Calculated properties

Li interstitial in a-TeO2, charge: +1, configurational average over supercells; RPA on r2SCAN's orbitals (remark: not checked against measurements; a learned potential made the glass; from 1 of 2 cells); r2SCAN-referenced change in the barrier to diffuse 10 Å away from the lowest site: 0.06 eV